DFT results

formula	symmetry	case	theory	result
NbAl3	I4/mmm	D022 structure, in biaxial tension in (001), equal strains in the plane, free along its normal	DFT-PBEsol	in-plane Cauchy stress (σ1 + σ2)/2 under 12% biaxial strain 22.0 GPa; in-plane Cauchy stress (σ1 + σ2)/2 under 13.3% biaxial strain 22.3 GPa; in-plane Cauchy stress (σ1 + σ2)/2 under 14% biaxial strain 22.3 GPa; in-plane Cauchy stress (σ1 + σ2)/2 under 15% biaxial strain 21.7 GPa; in-plane Cauchy stress (σ1 + σ2)/2 under 16% biaxial strain 20.9 GPa
SiC	F-43m	in biaxial tension in (111), equal strains in the plane, free along its normal	DFT-r2SCAN	in-plane Cauchy stress (σ1 + σ2)/2 under 24% biaxial strain 46.9 GPa; in-plane Cauchy stress (σ1 + σ2)/2 under 26% biaxial strain 45.9 GPa